Crystal, Space group, Case, Method, Volume [Å³/atom]
Cs2Sn2Cl5I, No. 38, -1% biaxial strain parallel to (001), mBEEF, 37.7
TiV3NiZn, No. 139, -, BEEF-vdW, 13.7